DFT results

Task: estimate the PBEsol+DMFT result for Ti₄CSb₂ (I4/mmm).
Answer: maximum long-time d-shell magnetic moment in the paramagnetic phase 0.332 μB, maximum instantaneous local moment of a d shell 1.683 μB and quasiparticle mass renormalization 1.295

Q: What does PBEsol+DMFT give for CuTa₂O₆ (P-1) (remark: not the ground state)?
A: The maximum long-time d-shell magnetic moment in the paramagnetic phase is 0.864 μB and the maximum instantaneous local moment of a d shell is 0.948 μB.